Calculated properties

With r²SCAN+D3(BJ), we obtain for a nanosheet of SrH₂S₂ (bilayer, parallel stacking, H over Sr) an electron affinity (EA) of 1.28 eV.

With r²SCAN+D3(BJ), we obtain for a nanosheet of Po₂Bi₂S an electron affinity (EA) of 4.18 eV.

Calculations on a nanosheet of PbAt₂ (bilayer, 180° twist, At above subsurface At) with HSE12 yield an electron affinity (EA) of 3.71 eV.

Calculations on a sheet of Sb2SSe2 (two layers, parallel, Se over Se) with HSE06+D3 yield an electron affinity (EA) of 4.77 eV.